Computed values

DFT-r2SCAN run on tetragonal Ni1 V1 (I4_1/amd) finished: calculated density = 7.56 g cm⁻³, energy above the lowest-energy combination of other phases = 91 meV/atom, DOS at EF = 0.69 per eV per atom
r2SCAN+rVV10 run on orthorhombic Ca3 Mg1 Se4 (Cmmm), (021)-oriented surface finished: surface energy σ = 0.5 J m⁻²